When Ag on In's site in zinc-blende InP (F-43m) (in its lowest form at each charge) is calculated with hybrid DFT (HSE06), the change in formation energy at a hydrostatic volume change of -1.5% (charge 0) is -32 meV, the change in formation energy at a hydrostatic volume change of +1.5% (charge 0) is 28 meV, the change in formation energy at -2% biaxial strain in the (001) plane in the most favourable orientation (charge 0) is -183 meV, the change in formation energy at +2% biaxial strain in the (001) plane in the most favourable orientation (charge 0) is -39 meV, the change in formation energy at -1% strain under uniaxial stress along [110] in the most favourable orientation (charge 0) is -37 meV and the change in formation energy at +1% strain under uniaxial stress along [110] in the most favourable orientation (charge 0) is -39 meV.

When a Ga–Li defect pair (Ga$_\text{As}$–Li$_\text{i}$) in ZB GaAs (energetically preferred configuration in each charge state) is calculated with hybrid DFT (HSE06), the change in formation energy at a hydrostatic volume change of -1.5% (charge -1, Fermi level at the valence band top) is 79 meV, the change in formation energy at a hydrostatic volume change of +1.5% (charge -1, Fermi level at the valence band top) is -79 meV, the change in formation energy at -2% biaxial strain in the (001) plane in the most favourable orientation (charge -1, Fermi level at the valence band top) is 40 meV, the change in formation energy at +2% biaxial strain in the (001) plane in the most favourable orientation (charge -1, Fermi level at the valence band top) is -259 meV, the change in formation energy at -1% strain under uniaxial stress along [110] in the most favourable orientation (charge -1, Fermi level at the valence band top) is -36 meV and the change in formation energy at +1% strain under uniaxial stress along [110] in the most favourable orientation (charge -1, Fermi level at the valence band top) is -69 meV.

When a Nb–Sr defect pair (NbHf–SrHf) in monoclinic HfO$_2$ (P2$_1$/c) (energetically preferred configuration in each charge state) is calculated with hybrid DFT (HSE06) (remark: not checked against measurements), the change in formation energy at a hydrostatic volume change of -1.5% (charge -1, Fermi level at the valence band top) is 184 meV, the change in formation energy at a hydrostatic volume change of +1.5% (charge -1, Fermi level at the valence band top) is -187 meV, the change in formation energy at -2% biaxial strain in the (001) plane (charge -1, Fermi level at the valence band top) is 444 meV, the change in formation energy at +2% biaxial strain in the (001) plane (charge -1, Fermi level at the valence band top) is -460 meV, the change in formation energy at -1% strain under uniaxial stress along [100] (charge -1, Fermi level at the valence band top) is 103 meV and the change in formation energy at +1% strain under uniaxial stress along [100] (charge -1, Fermi level at the valence band top) is -111 meV.

When Cl on C's site next to a vacancy of Si in 4H-SiC (P63mc) (in its lowest form at each charge) is calculated with hybrid DFT (HSE06) (remark: not checked against measurements), the change in formation energy at a hydrostatic volume change of -1.5% (charge 0) is 162 meV, the change in formation energy at a hydrostatic volume change of +1.5% (charge 0) is -173 meV, the change in formation energy at -2% biaxial strain in the (001) plane (charge 0) is 258 meV, the change in formation energy at +2% biaxial strain in the (001) plane (charge 0) is -405 meV, the change in formation energy at -1% strain under uniaxial stress along [100] in the most favourable orientation (charge 0) is 43 meV and the change in formation energy at +1% strain under uniaxial stress along [100] in the most favourable orientation (charge 0) is -98 meV.

We ran hybrid DFT (HSE06) on Hf on Si's site next to interstitial O in alpha-quartz SiO2 (P3221) (in its lowest form at each charge) (remark: not checked against measurements) and found that its change in formation energy at a hydrostatic volume change of -1.5% (charge 0) is 93 meV, its change in formation energy at a hydrostatic volume change of +1.5% (charge 0) is -85 meV, its change in formation energy at -2% biaxial strain in the (001) plane (charge 0) is 196 meV, its change in formation energy at +2% biaxial strain in the (001) plane (charge 0) is -164 meV, its change in formation energy at -1% strain under uniaxial stress along [100] in the most favourable orientation (charge 0) is 20 meV and its change in formation energy at +1% strain under uniaxial stress along [100] in the most favourable orientation (charge 0) is -61 meV.

When a Ni-for-Mg substitution (NiMg) in cubic Mg1 O1 (Fm$\bar{3}$m) (energetically preferred configuration in each charge state) is calculated with hybrid DFT (HSE06) (remark: the supercell may bias an open shell's anisotropy; not checked against measurements), the change in formation energy at a hydrostatic volume change of -1.5% (charge -1, Fermi level at the valence band top) is 65 meV, the change in formation energy at a hydrostatic volume change of +1.5% (charge -1, Fermi level at the valence band top) is -64 meV, the change in formation energy at -2% biaxial strain in the (001) plane in the most favourable orientation (charge -1, Fermi level at the valence band top) is -84 meV, the change in formation energy at +2% biaxial strain in the (001) plane in the most favourable orientation (charge -1, Fermi level at the valence band top) is -239 meV, the change in formation energy at -1% strain under uniaxial stress along [110] in the most favourable orientation (charge -1, Fermi level at the valence band top) is -38 meV and the change in formation energy at +1% strain under uniaxial stress along [110] in the most favourable orientation (charge -1, Fermi level at the valence band top) is -97 meV.

When a C–Ca defect pair (CO–CaAl) in alpha-Al$_2$O$_3$ (R$\bar{3}$c) (energetically preferred configuration in each charge state) is calculated with hybrid DFT (HSE06) (remark: the supercell may bias an open shell's anisotropy; not checked against measurements), the change in formation energy at a hydrostatic volume change of -1.5% (charge -1, Fermi level at the valence band top) is 434 meV, the change in formation energy at a hydrostatic volume change of +1.5% (charge -1, Fermi level at the valence band top) is -427 meV, the change in formation energy at -2% biaxial strain in the (001) plane (charge -1, Fermi level at the valence band top) is 936 meV, the change in formation energy at +2% biaxial strain in the (001) plane (charge -1, Fermi level at the valence band top) is -1144 meV, the change in formation energy at -1% strain under uniaxial stress along [100] in the most favourable orientation (charge -1, Fermi level at the valence band top) is 129 meV and the change in formation energy at +1% strain under uniaxial stress along [100] in the most favourable orientation (charge -1, Fermi level at the valence band top) is -242 meV.

When an Au-for-Zn substitution (AuZn) in zinc blende ZnS (energetically preferred configuration in each charge state) is calculated with hybrid DFT (HSE06) (remark: not checked against measurements), the change in formation energy at a hydrostatic volume change of -1.5% (charge -1, Fermi level at the valence band top) is 39 meV, the change in formation energy at a hydrostatic volume change of +1.5% (charge -1, Fermi level at the valence band top) is -38 meV, the change in formation energy at -2% biaxial strain in the (001) plane in the most favourable orientation (charge -1, Fermi level at the valence band top) is -22 meV, the change in formation energy at +2% biaxial strain in the (001) plane in the most favourable orientation (charge -1, Fermi level at the valence band top) is -141 meV, the change in formation energy at -1% strain under uniaxial stress along [110] in the most favourable orientation (charge -1, Fermi level at the valence band top) is -33 meV and the change in formation energy at +1% strain under uniaxial stress along [110] in the most favourable orientation (charge -1, Fermi level at the valence band top) is -37 meV.